Simulation summary

At the r2SCAN level, the (111) surface of Ni21B20 [C2/m] (no spin) shows a vacuum work function of 5.3 eV.

At the G0W0 with spin-orbit coupling level, KNaBi2Se4 [P2/m] shows a calculated band gap of 1.4 eV.

According to r2SCAN, NaSc7Ta4WC9F6 [P1] has a modulus of elasticity in shear of 67 GPa and a Young's modulus of 162 GPa.

At the r2SCAN level, Ir5Ge [C2/m] shows a bulk modulus B_0 of 323 GPa.

According to r2SCAN, HfZrBeGe3Se [P4/nmm] has a volume per atom of 17 Å3/atom.

According to r2SCAN, YFe2B2 [I4/mmm] (remark: the magnetic order is undecided) has a net magnetization of 0.6 Bohr magnetons per atom.

At the r²SCAN+rVV10 level, the (211) surface plane of Na2ZnSe2 [Ibam] shows an E_surf of 0.5 J/m².

According to r2SCAN, CaAcGe3 [Cmcm] has a modulus of elasticity in shear of 30 GPa and a Young's modulus of 78 GPa.

At the r2SCAN level, Pt2FeAl [P4/mmm] shows a volume per atom of 14 Å3/atom.

At the r2SCAN level, HfSn2O6 [Pmma] shows a volume per atom of 12 Å3/atom.

At the r²SCAN+rVV10 level, Ba4Bi2Se [I-42d] shows a volume per atom of 40 Å3/atom.

At the r2SCAN level, YZr2VO8 [P2/c] shows a modulus of elasticity in shear of 58 GPa and a Young's modulus of 155 GPa.

According to r²SCAN+rVV10, K5Bi4InTeS9 [R3m] has a heat of formation of -0.9 eV per atom.

According to r2SCAN, the (10-11) surface plane of ordered Hf0.25Ti0.75N [P63/mmc] has an E_surf of 2.1 J/m².

According to r²SCAN+U, NiCr2Si2O8 [P21/c] has a heat of formation of -2.5 eV per atom.

At the r²SCAN+rVV10 level, K2Ga7Sn [P-4m2] shows a theoretical density of 5.11 g/cm³, an E_hull (compound itself excluded from the hull) of 25 meV/atom, a cohesive energy of 2.84 eV per atom and a D(E_F) of 0.26 per eV per atom.

At the r2SCAN level, BaCoN [Pnma] shows a theoretical density of 5.60 g/cm³, an E_hull (compound itself excluded from the hull) of 21 meV/atom, a cohesive energy of 4.38 eV per atom and a D(E_F) of 0.28 per eV per atom.

At the r²SCAN+U level, Mg4Mo2O9 [C2/c] shows a calculated band gap of 1.3 eV.

At the r2SCAN level, CoNi4Al3 [Cmmm] shows a heat of formation of -0.5 eV per atom.

According to RPBE, the (0001) surface plane of Ni2ZnGe3 [R-3m] (remark: on (0001), next to Ni) has a dissociative adsorption barrier of gas-phase H2 (RPBE) of 0.96 eV and a H2 dissociation TS energy (RPBE) of 0.96 eV.

According to DD-r²SCANH with spin-orbit coupling, RbK3Cu12Se8 [R-3m] has a calculated band gap of 2.5 eV.

According to r2SCAN, Pd6Sn2Si [P-62m] has a heat of formation of -0.6 eV per atom.

According to r2SCAN, BiZnO3 [R3] has a theoretical density of 8.44 g/cm³, an E_hull (compound itself excluded from the hull) of 116 meV/atom and a cohesive energy of 3.65 eV per atom.

According to r2SCAN, HfTaN2 [Pbcm] has a heat of formation of -1.5 eV per atom.

According to LDA, Y2Sc3Si4 [Pnma] has a calculated band gap of 0.0 eV.

At the r²SCAN+rVV10 level, TlI3 [Cmcm] shows a heat of formation of -0.3 eV per atom.

According to r2SCAN, Sc2Fe3Co [R-3m] has a bulk modulus B_0 of 127 GPa.

At the r²SCAN+rVV10 level, Cu2SiTeSe2 [Cc] shows a volume per atom of 22 Å3/atom.

At the r²SCAN+U level, the (0001) surface plane of Ca4Fe14O25 [R32] shows an E_surf of 0.9 J/m².

At the r2SCAN level, BaGe4O9 [P-6c2] shows a modulus of elasticity in shear of 53 GPa and a Young's modulus of 139 GPa.

At the r2SCAN level, the (010) surface plane of ZnTa2O6 [Pbcn] shows an E_surf of 1.3 J/m².

According to r2SCAN, YBe3N3 [Pm-3n] has a net magnetization of 0.0 Bohr magnetons per atom.